Computed values

Fe2IrCo2NiGa2 in P-4m2, neutral Ni_Ga, 32-atom simulation cell by r²SCAN → N(E) within ~0.4 eV of E_F 0.458 states/eV per atom, spin polarization around the Fermi energy -40.04 %, maximum atom-resolved spin moment 3.022 μB
Zr3InCN in P-3m1 by BEEF-vdW → N(E) within ~0.4 eV of E_F 0.384 states/eV per atom
HfTiSi in P31m, vanadium replacing Ti, substituted fraction x = 1/9 by r2SCAN+SOC → N(E) within ~0.4 eV of E_F 0.536 states/eV per atom
Mg2PtPd in Cmmm, Au_Pt, substituted fraction x = 1/8 by MN15-L → N(E) within ~0.4 eV of E_F 0.273 states/eV per atom
YbCu4Cd in F-43m by HSE06 (remark: doubtful) → N(E) within ~0.4 eV of E_F 0.424 states/eV per atom
NbCr6Ge6 in P6/mmm by LDA → N(E) within ~0.4 eV of E_F 1.001 states/eV per atom
AlB2-type HfB2 in P6/mmm, Zr substituting for Hf, 1 in 8 by HISS → N(E) within ~0.4 eV of E_F 0.084 states/eV per atom
V2Mo2Al3 in R-3m, neutral Mo vacancy, 28-atom cell by HSE06 → N(E) within ~0.4 eV of E_F 0.412 states/eV per atom
WTiMo2Te8 in P-6m2, Sb_Te (site 1 of 4), substituted fraction x = 1/24 by r2SCAN+rVV10 → N(E) within ~0.4 eV of E_F 0.317 states/eV per atom
AgZnIn in P3m1 by GAM (remark: doubtful) → N(E) within ~0.4 eV of E_F 0.345 states/eV per atom
Mg3YZn3 in P63/m by r2SCAN-L → N(E) within ~0.4 eV of E_F 0.397 states/eV per atom
Hf3Zr4Sc5Co2Bi4 in Amm2 by r2SCAN+rVV10 → N(E) within ~0.4 eV of E_F 0.747 states/eV per atom, ΔE_mix vs. Amm2 Hf4Zr2CoBi2 and Amm2 Zr2Sc4CoBi2 38.17 meV/atom